MoGaO4 (I41md) was studied in HSE03, where its largest local magnetic moment (spin contribution) equals 0.622 Bohr magnetons.